Calculated properties

4H-carborundum, Va_C-Va_Si complex, 4H polytype, charge +1, spin 3/2, on the hexagonal site of C and the hexagonal site of Si, about C3v symmetry, nucleus: C with 4 Si at 1.88 to 1.89 Å, 2.91 Å from the atom with the most spin, mean of 6 alike by PBEsol on HSE06 geometries (remark: a state with opposed spins is lower; not HSE06's ground state; not a gapped ground state in this method) => carbon-13 contact hyperfine coupling 5.80 MHz, dipolar ¹³C hyperfine coupling constant T (A∥ = a_iso + 2T) 1.79 MHz, atomic spin population (Voronoi partitioning) 0.051 electrons